First-principles data

| Compound | Space group | Theory | Mean electron mass [electron masses] |
|---|---|---|---|
| ILaN2Th | P2_1/m, #11 | r2SCAN+SOC | 0.91 |